Simulation summary

We ran DFT (r2SCAN) on the Na₈Li(CN₂)₃(N₃)₃ (011̄2) surface in R3m (remark: may be polar) and found that its γ_surf is 0.60 J m-2.